Within HSE06-D3(BJ)//r2SCAN+rVV10, the etch step (*N)2SiF2 + SF4(g) → (*N)SiF3 + *N(SF3) (SF4 breaking the Si-N back bond; once the site has reacted with 1 HF; the site also has a dative bond to *NH2) on β-Si₃N₄(0001) with a mixed termination of 6.0 NH₂ nm⁻² and 6.0 NH nm⁻² (cell area 1.50 nm²) (remark: not checked against measurements) is found to have a pre-reaction adsorption energy (negative = favorable) of -0.62 eV and a reaction energy ΔE_r (product relative to isolated reactants) of 0.51 eV.
Within rev-vdW-DF2//r2SCAN+rVV10, the reaction Ga(C2H5)3(g) → Ga(C2H5)2* + C2H5* (dissociative adsorption; Ga(C2H5)2 goes to the As atom and C2H5 to the In atom) at a threefold atom at the trench's edge and the dimer atom that it bears (bare In and bare As) on adsorbate-free InAs(001)-β2(2×4) (2.96 nm² supercell) (remark: not checked against measurements) is found to have an adsorption energy prior to reaction, negative for binding of -0.76 eV and a ΔE_rxn from the separated reactants to the product of -1.12 eV.
Within r2SCAN+rVV10, the reaction OH* + phenol → OPh* + H2O (surface group's replacement) on hydroxylated β-Ga₂O₃ substrate, (010) face, OH site density 5.8 nm^-2 (terminal) and 5.8 nm^-2 (bridging) (1.37 nm² supercell) (remark: not checked against measurements) is found to have an adsorption energy prior to reaction, negative for binding of -1.12 eV, a reaction energy ΔE, separated reactants → separated products of -0.19 eV, a reaction energy from separated reactants to separated products, best site found of -0.39 eV, a reaction energy from separated reactants to adsorbed products, before desorption of -0.72 eV and a product desorption energy of 0.52 eV.
Within r2SCAN+rVV10, the etch step COF2(g) → COF (on 1 Ge) + F (on 1 Ge) (COF2 breaking its C-F bond) on bare Ge(100), with buckled dimers (p(2×2)) (1.28 nm² cell) (remark: not checked against measurements; the adsorbed state is a chemically bound adduct; the path starts from an adduct) is found to have a pre-reaction adsorption energy (negative = favorable) of -0.57 eV.
Within rev-vdW-DF2//r2SCAN+rVV10, the etch step F2(g) → F (on a further Si) + F (on the site's own Si), with the surface's Si-Si (the named bond) parted (the first reaction of F2 near the Si-Si back bond of (*O)(*Si)(*SiF)SiF; O inserted in one of its back bonds) on Si(100)-(2×1), with one F on each dimer atom (1.18 nm² cell) (remark: not checked against measurements) is found to have a pre-reaction adsorption energy (negative = favorable) of -0.19 eV and a reaction energy ΔE_r (product relative to isolated reactants) of -6.16 eV.
Within r2SCAN+rVV10, the etch step (*Ge)2(*SiH)Ge• + CHF3(g) → (*Ge)2(*SiH)GeF + CHF2(g) (the dangling bond taking F from CHF3) on (100) surface of Si₀.₅Ge₀.₅ in the 2×1 reconstruction with one H at each end of every dimer (cell area 1.22 nm²) (remark: not checked against measurements; one random arrangement of the alloy) is found to have a pre-reaction adsorption energy (negative = favorable) of -0.21 eV, an overall reaction energy (isolated reactants to isolated products) of 0.58 eV, a reaction energy from separated reactants to adsorbed products of 0.36 eV and a desorption energy of the gas-phase product of 0.22 eV.
The reaction S-H* + InMe3 → S-InMe2* + CH4 (first ligand exchange) on zinc-blende ZnS(110), with one H2S for each top Zn, a third of them split into SH and H (1.22 nm² cell) was studied in ωB97M-V//r2SCAN+rVV10 (remark: not checked against measurements), where its adsorption energy prior to reaction, negative for binding equals -0.96 eV, its reaction energy ΔE, separated reactants → separated products equals -2.66 eV, its reaction energy from separated reactants to adsorbed products, before desorption equals -2.87 eV and its product desorption energy equals 0.21 eV.
Within rev-vdW-DF2//r2SCAN+rVV10, the etch step (*NH)2(*O)Si(OH) + HCl(g) → (*NH)2SiCl(OH) + *OH (HCl breaking the Si-O back bond) on amorphous Si₂N₂O with NH₂, OH and NH surface densities of 1.7, 3.4 and 3.4 nm⁻², respectively (central Si with r(Si–O) = 1.62, 1.66 Å and r(Si–N) = 1.70, 1.73 Å before reaction, scissile bond 1.66 Å, A_cell = 1.18 nm²) (remark: not checked against measurements; a proton is already shared or passed in the adsorbed state; one patch of a glass that a learned potential made; one site of one small amorphous model; the surface is metastable, as it has a lower form) is found to have a pre-reaction adsorption energy (negative = favorable) of -0.76 eV.
Within RPBE//r2SCAN+rVV10, the reaction O-H* + TaF5 → O-TaF4* + HF (first ligand exchange) on hydroxylated α-Al₂O₃ (0001) with a bridging OH density of 15.3 nm⁻² (cell area 1.37 nm²) (remark: not checked against measurements; includes a rearrangement of the surface) is found to have an adsorption energy prior to reaction (negative values indicate binding) of -0.68 eV.
Within r2SCAN+rVV10, the ligand transfer F* + AlH(CH3)2 → H* + AlF(CH3)2, which hands H to a top Si atom (originally bonded to 3 O and 1 F) on α-cristobalite SiO₂(101) with an F coverage of 4.9 nm⁻² (1.63 nm² supercell) (remark: not checked against measurements) is found to have a pre-reaction adsorption energy, negative for a bound state of -0.53 eV, an overall reaction energy, separated reactants to separated products of -0.49 eV, a reaction energy from the separated reactants to the adsorbed products, before desorption of -1.10 eV and an E_des of the gaseous product of 0.61 eV.
The reaction OH* + AcOH → OAc* + H2O (surface group's replacement) on hydroxylated rutile SnO₂(110) with 4.7 terminal OH and 4.7 μ-OH per nm² (1.29 nm² supercell) was studied in r2SCAN+rVV10 (remark: not checked against measurements; sensitive to the slab's thickness), where its adsorption energy prior to reaction, negative for binding equals -0.75 eV, its reaction energy ΔE, separated reactants → separated products equals -0.25 eV, its reaction energy from separated reactants to adsorbed products, before desorption equals -0.48 eV and its product desorption energy equals 0.23 eV.
The ligand transfer F* + AlH(CH3)2 → H* + AlF(CH3)2, which hands H to a top Zr atom (originally bonded to 6 F) on β-ZrF₄ (1̄11) surface (1.80 nm² supercell) was studied in ωB97M-V//r2SCAN+rVV10 (remark: not checked against measurements), where its pre-reaction adsorption energy, negative for a bound state equals -1.52 eV, its overall reaction energy, separated reactants to separated products equals 0.49 eV, its reaction energy from the separated reactants to the adsorbed products, before desorption equals -1.22 eV, its E_des of the gaseous product equals 1.72 eV and its reaction energy from the separated reactants to the separated products, in the surface's lowest form found equals 0.45 eV.
The reaction B(C2H5)3(g) + H* → B(C2H5)2* + C2H6(g) (exchange with a surface group; the molecule's C atom bonds to the surface group's H atom, and the rest of the molecule stays on the surface) at a surface Ga atom on H-terminated GaN(0001) (0.75 ML H coverage, 1.05 nm² surface cell) was studied in ωB97M-V//r2SCAN+rVV10 (remark: not checked against measurements), where its adsorption energy prior to reaction, negative for binding equals -0.79 eV, its reaction energy ΔE, separated reactants → separated products equals 0.27 eV, its reaction energy from separated reactants to adsorbed products, before desorption equals -0.33 eV and its product desorption energy equals 0.60 eV.
The ligand transfer F* + AlCl(CH3)2 → CH3* + AlFCl(CH3), which hands CH3 to a top Al atom (originally bonded to 6 F; already with 2 CH3 in place of as many F) on α-AlF3(01-12) at its sixfold site (1.92 nm² cell) was studied in HSE06-D3(BJ)//r2SCAN+rVV10 (remark: not checked against measurements), where its pre-reaction adsorption energy, negative for a bound state equals -2.04 eV.
The reaction N-H* + MgCp2 → N-Mg(C5H5)* + CpH (first ligand exchange) on TiN(111), with a full layer of NH in the places of the next N (0.93 nm² cell) was studied in rev-vdW-DF2//r2SCAN+rVV10 (remark: not checked against measurements), where its adsorption energy prior to reaction, negative for binding equals -0.46 eV, its reaction energy ΔE, separated reactants → separated products equals -0.68 eV, its reaction energy from separated reactants to adsorbed products, before desorption equals -1.08 eV and its product desorption energy equals 0.41 eV.
Within rev-vdW-DF2//r2SCAN+rVV10, the reaction N-H* + AlMe3 → N-AlMe2* + CH4 (first ligand exchange) on aminated monoclinic HfO2(001), with 3.8 bridging NH2 and 3.8 bridging OH per nm² (1.06 nm² cell) (remark: not checked against measurements) is found to have an adsorption energy prior to reaction (negative values indicate binding) of -1.35 eV, an overall reaction energy ΔE (isolated reactants → isolated products) of -1.95 eV, an overall reaction energy at the most favourable site found (isolated reactants → isolated products) of -2.06 eV, a reaction energy from isolated reactants to adsorbed products (before desorption) of -2.16 eV and a gaseous product desorption energy of 0.21 eV.
Within r2SCAN+rVV10, the reaction HfCl4 → HfCl3* + Cl* (dissociative adsorption) on bare monoclinic WO3(001) (1.08 nm² cell) (remark: not checked against measurements) is found to have an adsorption energy prior to reaction, negative for binding of -1.56 eV and a ΔE_rxn from the separated reactants to the product of -1.23 eV.
Within rev-vdW-DF2//r2SCAN+rVV10, the reaction N2H4 → NHNH2* + H* (dissociative adsorption) on clean (110) surface of GaAs (1.35 nm² supercell) (remark: not checked against measurements) is found to have an adsorption energy prior to reaction, negative for binding of -1.23 eV and a ΔE_rxn from the separated reactants to the product of -0.34 eV.
The reaction Ga(CH3)3(g) → Ga(CH3)2* + CH3* (dissociative adsorption; Ga(CH3)2 goes to the N atom and CH3 to the Ga atom) at two bonded surface atoms (bare Ga and bare N) on clean (110) surface of GaAs (1.35 nm² supercell) was studied in HSE06-D3(BJ)//r2SCAN+rVV10 (remark: not checked against measurements; the adsorbed state is at another site), where its adsorption energy prior to reaction, negative for binding equals -1.12 eV.
The reaction O-H* + InMe2(dmp) → O-InMe(dmp)* + CH4 (first ligand exchange; dmp = 3-dimethylaminopropyl) on OH-covered wurtzite ZnO(0001) with 5.6 bridging OH groups per nm² (1.08 nm² supercell) was studied in r2SCAN+rVV10 (remark: not checked against measurements; the polar slab has an unscreened field), where its adsorption energy prior to reaction, negative for binding equals -1.07 eV, its reaction energy ΔE, separated reactants → separated products equals -1.73 eV, its reaction energy from separated reactants to separated products, best site found equals -1.93 eV, its reaction energy from separated reactants to adsorbed products, before desorption equals -2.00 eV and its product desorption energy equals 0.26 eV.
The reaction O-H* + Ti(NMe2)4 → O-Ti(NMe2)3* + HNMe2 (first ligand exchange) on OH-covered bixbyite Y₂O₃(111), bridging OH site density 3.1 per nm² (1.94 nm² supercell) was studied in r2SCAN+rVV10 (remark: not checked against measurements; other bonds change too), where its adsorption energy prior to reaction, negative for binding equals -2.27 eV.
Within rev-vdW-DF2//r2SCAN+rVV10, the reaction N2H4 → NH2* + NH2* (dissociative adsorption) on adsorbate-free Re(0001) (1.05 nm² supercell) (remark: not checked against measurements) is found to have an adsorption energy prior to reaction, negative for binding of -1.54 eV and a ΔE_rxn from the separated reactants to the product of -3.44 eV.
The etch step *Cu + *OH + HBr(g) → *Cu-Br + H2O(g) (HBr turning OH into H2O; once the site has reacted with 1 HBr) on adsorbate-free Cu₂O(111) (cell area 1.24 nm²) was studied in r2SCAN+rVV10 (remark: not checked against measurements; the surface is metastable, as it has a lower form), where its pre-reaction adsorption energy (negative = favorable) equals -0.86 eV, its overall reaction energy (isolated reactants to isolated products) equals -1.36 eV, its reaction energy from separated reactants to adsorbed products equals -2.15 eV and its desorption energy of the gas-phase product equals 0.79 eV.
Within RPBE//r2SCAN+rVV10, the reaction SiH2Cl2(g) → SiH2Cl* + Cl* (dissociative adsorption; SiH2Cl goes to the Ge atom and Cl to the Ga atom) at the two atoms of one dimer (bare Ge and bare Ga) on otherwise H-covered Ge(001)-2×1 (2.56 nm² cell) (remark: not checked against measurements) is found to have an adsorption energy prior to reaction, negative for binding of 0.36 eV and a ΔE_rxn from the separated reactants to the product of -0.58 eV.